* thermal ALD of NiSi on Ni/Si-terminated NiSi(010) (axes b < a < c) from Ni(PF3)4, then SiH3N(CH3)2, doses: 10 Pa for 2 s then 100 Pa for 10 s, with 5 s purges: a mean-field microkinetic model on rev-vdW-DF2 (worse than guessing on published processes) (remark: this model missed its lab check; no growth of NiSi, with solid C favoured; that may be false, as this functional puts deposition too far uphill) net Ni growth per cycle at 200 °C 0.00 atoms/nm², net Si growth per cycle at 200 °C 0.00 atoms/nm², net Ni growth per cycle at 300 °C 0.00 atoms/nm², net Si growth per cycle at 300 °C 0.00 atoms/nm², net Ni growth per cycle at 400 °C 0.00 atoms/nm², net Si growth per cycle at 400 °C 0.00 atoms/nm²
* nickel thermal ALD on the Ni(111) surface by alternating Ni(CH$_{2}$CHCH$_{2}$)$_{2}$ and N$_{2}$O pulses, doses: 10 Pa for 2 s then 100 Pa for 10 s, with 5 s purges: a mean-field microkinetic model on rev-vdW-DF2 (worse than guessing on published processes) (remark: this model missed its lab check; may miss an oxide, with no Hubbard U; the model has no sink for the precursor's carbon, so any that stays limits growth; no growth of Ni, with solid C favoured; that may be false, as this functional puts deposition too far uphill) net Ni growth per cycle at 100 °C 0.024 atoms/nm²